Simulation summary

H-capped Si(111) (one H per first-layer Si) functionalized with 5.2 F per nm² by displacement of H, recoil ejection of SiF from the surface, single trajectory, recoil energy 7.459 eV, whole SiF group kicked along the outward surface normal, 3 Si–Si bonds to the surface, group's Si atom 1.62 Å below the topmost atom, 1.15 nm² cell, 0 K; r2SCAN molecular dynamics; largest slab-atom displacement at the moment the ejected SiF comes clear: 0.19 Å